{"formula": "Sc₂Se₂Te", "case": "2D form", "xc": "DFT-PBE", "length of lattice vector a [Å]": 3.947, "thickness d from the bottommost to the topmost atom [Å]": 6.469}
{"formula": "TiSnSe₄", "sg": "P2/m", "xc": "PBE+D3(BJ)", "length of lattice vector a [Å]": 5.837, "unit cell dimension b [Å]": 3.638, "c [Å]": 6.603, "mass density [g/cm³]": 5.715, "average nearest-neighbor distance [Å]": 2.596, "conventional unit cell angle β [deg]": 90.23}
{"formula": "BiSc₂InN₄", "sg": "P4/mmm", "xc": "DFT-PBEsol", "length of lattice vector a [Å]": 4.684, "c [Å]": 4.730}
{"formula": "Ca₆SnGeO₂", "sg": "Fm3̄m", "xc": "DFT-PBEsol", "length of lattice vector a [Å]": 9.443}
{"formula": "MgZn₃O₄", "sg": "Amm2", "case": "nitrogen atom occupying an oxygen lattice site (next to 1 Mg and 3 Zn), site fraction 1/16", "xc": "DFT (LDA)", "length of lattice vector a [Å]": 3.243, "unit cell dimension b [Å]": 7.693, "c [Å]": 7.675, "mean dopant–neighbour distance over the 4 closest atoms [Å]": 1.940, "change in average atomic volume [%]": 0.083}
{"formula": "stannite-type Cu₂MnSnS₄", "case": "magnesium atom occupying a copper lattice site, 12.5% Mg doping", "xc": "DFT-PBE", "length of lattice vector a [Å]": 5.548, "c [Å]": 10.95, "mean dopant–neighbour distance over the 4 closest atoms [Å]": 2.457, "change in average atomic volume [%]": 1.843}
{"formula": "In₆N₅As", "sg": "R3", "case": "titanium atom occupying an indium lattice site (site 1 of 4), 16.7% Ti doping", "xc": "DFT-r2SCAN", "length of lattice vector a [Å]": 6.383, "c [Å]": 17.30, "mean dopant–neighbour distance over the 4 closest atoms [Å]": 1.969, "change in average atomic volume [%]": -2.147}
{"formula": "δ′-Ti₂N", "xc": "DFT-PBEsol", "length of lattice vector a [Å]": 4.108, "c [Å]": 8.771, "measured": "a = 4.198, c = 8.591 Å (delta', ThSi2 type, 298 K, composition about 38 at.% N)"}
{"formula": "InTe", "sg": "I4/mcm", "xc": "DFT-PBEsol", "length of lattice vector a [Å]": 8.308, "c [Å]": 7.045, "mass density [g/cm³]": 6.622, "average nearest-neighbor distance [Å]": 2.998, "separation of the closest pair of atoms [Å]": 2.830, "measured": "a = 8.44, c = 7.2 Å (tetragonal), density 6.29 g/cm³ (298 K)"}
{"formula": "Li2GaAlTe4", "sg": "I-4", "xc": "DFT-PBE", "length of lattice vector a [Å]": 6.410, "c [Å]": 11.95}
{"formula": "BiSbSeTe₂", "sg": "R3m", "xc": "PBE+D3(BJ)", "length of lattice vector a [Å]": 4.244, "c [Å]": 29.51, "mass density [g/cm³]": 7.197, "average nearest-neighbor distance [Å]": 3.018, "mean interlayer d-spacing [Å]": 9.835}
{"formula": "GaN", "xc": "DFT-PBEsol", "length of lattice vector a [Å]": 3.183, "c [Å]": 5.186, "mass density [g/cm³]": 6.112, "average nearest-neighbor distance [Å]": 1.946, "separation of the closest pair of atoms [Å]": 1.946, "measured": "a = 3.189, c = 5.186 Å (300 K), density 6.095 g/cm³"}
{"formula": "TiCoPtAl", "sg": "Pmmm", "case": "scandium atom occupying a titanium lattice site, 25% Sc doping", "xc": "DFT-PBE", "length of lattice vector a [Å]": 3.337, "unit cell dimension b [Å]": 4.076, "c [Å]": 4.215, "mean dopant–neighbour distance over the 12 closest atoms [Å]": 2.800, "change in average atomic volume [%]": 1.731}
{"formula": "CuRh₂S₄", "sg": "I4₁/amd", "case": "gallium atom occupying a copper lattice site, site fraction 1/4", "xc": "DFT-PBEsol", "length of lattice vector a [Å]": 6.908, "c [Å]": 9.782, "mean dopant–neighbour distance over the 4 closest atoms [Å]": 2.327, "change in average atomic volume [%]": 1.644}
{"formula": "CrMn₂O₆", "sg": "Cmce", "xc": "PBE+D3(BJ)", "length of lattice vector a [Å]": 8.655, "unit cell dimension b [Å]": 4.982, "c [Å]": 9.160, "mass density [g/cm³]": 4.336, "average nearest-neighbor distance [Å]": 1.913, "mean interlayer d-spacing [Å]": 4.580}
{"formula": "Ni₂Cu₃", "sg": "C2/m", "xc": "DFT-PBE", "length of lattice vector a [Å]": 7.961, "unit cell dimension b [Å]": 3.595, "c [Å]": 5.639, "mass density [g/cm³]": 8.891, "average nearest-neighbor distance [Å]": 2.518, "conventional unit cell angle β [deg]": 134.5}
{"formula": "half-Heusler YPtSb", "case": "hafnium atom occupying an yttrium lattice site, site fraction 1/8", "xc": "DFT-PBE", "length of lattice vector a [Å]": 6.602, "mean dopant–neighbour distance over the 4 closest atoms [Å]": 2.691, "change in average atomic volume [%]": -0.708}
{"formula": "PbZnS₂", "sg": "R3m", "xc": "DFT-r2SCAN", "length of lattice vector a [Å]": 3.894, "c [Å]": 22.05, "mass density [g/cm³]": 5.794, "average nearest-neighbor distance [Å]": 2.459, "separation of the closest pair of atoms [Å]": 2.365}
{"formula": "SnSSe", "sg": "P63mc", "case": "P substituting for Se, under +0.75% of biaxial strain in the (0001) plane (on the ordered crystal's own axes), 1 in 8", "xc": "PBE+D3(BJ)", "length of lattice vector a [Å]": 3.779, "c [Å]": 11.61, "mean dopant–neighbour distance over the 3 closest atoms [Å]": 2.611, "change in average atomic volume [%]": -1.986}
{"formula": "beta-Sn", "case": "substitutional aluminum impurity, 6.25% Al doping", "xc": "DFT-PBE", "length of lattice vector a [Å]": 5.889, "c [Å]": 3.206, "mean dopant–neighbour distance over the 6 closest atoms [Å]": 2.967, "change in average atomic volume [%]": -2.093}
{"formula": "Ge₂Si₃", "sg": "C2/m", "xc": "DFT-r2SCAN", "length of lattice vector a [Å]": 12.96, "unit cell dimension b [Å]": 3.908, "c [Å]": 9.560}
{"formula": "vacancy-ordered double perovskite Cs₂WCl₆", "sg": "Fm3̄m", "case": "sulfur atom occupying a chlorine lattice site, site fraction 1/24", "xc": "DFT-PBEsol", "length of lattice vector a [Å]": 10.15, "mean shortest interatomic distance from the doping site [Å]": 2.156, "change in average atomic volume [%]": 0.352}
{"formula": "SnGe", "sg": "Imm2", "xc": "DFT-r2SCAN", "length of lattice vector a [Å]": 4.324, "unit cell dimension b [Å]": 4.338, "c [Å]": 30.78}
{"formula": "TiSiC₂", "sg": "P3m1", "xc": "DFT-PBE", "length of lattice vector a [Å]": 3.249, "c [Å]": 5.158, "mass density [g/cm³]": 3.521, "average nearest-neighbor distance [Å]": 1.926, "separation of the closest pair of atoms [Å]": 1.889}
{"formula": "PdNiAuAg", "sg": "Cm", "case": "copper atom occupying a palladium lattice site, 11.1% Cu doping", "xc": "DFT-PBE", "length of lattice vector a [Å]": 9.378, "unit cell dimension b [Å]": 2.825, "c [Å]": 4.772, "mean dopant–neighbour distance over the 12 closest atoms [Å]": 2.761, "change in average atomic volume [%]": -0.646}
{"formula": "WVS₃Se", "sg": "P3m1", "case": "bromine atom occupying a selenium lattice site, site fraction 1/4", "xc": "PBE+D3(BJ)", "length of lattice vector a [Å]": 3.174, "c [Å]": 12.13, "mean dopant–neighbour distance over the 3 closest atoms [Å]": 2.539, "change in average atomic volume [%]": 0.053}
{"formula": "Co₂ZrSi₂", "sg": "I4/mmm", "xc": "DFT-PBEsol", "length of lattice vector a [Å]": 3.703, "c [Å]": 9.585}
{"formula": "CdTiPAs", "sg": "R3m", "case": "oxygen atom occupying a phosphorus lattice site, 25% O doping", "xc": "DFT-PBEsol", "length of lattice vector a [Å]": 3.996, "c [Å]": 19.63, "mean dopant–neighbour distance over the 4 closest atoms [Å]": 2.327, "change in average atomic volume [%]": -6.541}
{"formula": "In3GaSe4", "sg": "P3m1", "xc": "PBE+D3(BJ)", "length of lattice vector a [Å]": 3.959, "c [Å]": 32.82}
{"formula": "L12 TiZn₃", "xc": "DFT-PBEsol", "length of lattice vector a [Å]": 3.856, "mass density [g/cm³]": 7.066, "average nearest-neighbor distance [Å]": 2.727, "average distance between Zn and its 12 nearest neighbours [Å]": 2.727, "measured": "a = 3.958 Å (L1_2 (AuCu3 type))"}
{"formula": "Sn2GeSi", "sg": "P3m1", "xc": "DFT-r2SCAN", "length of lattice vector a [Å]": 4.274, "c [Å]": 14.16}
{"formula": "Ga₂AlP₂Sb", "sg": "P3m1", "xc": "DFT-PBE", "length of lattice vector a [Å]": 4.064, "c [Å]": 10.00, "mass density [g/cm³]": 4.064, "average nearest-neighbor distance [Å]": 2.429, "separation of the closest pair of atoms [Å]": 2.374}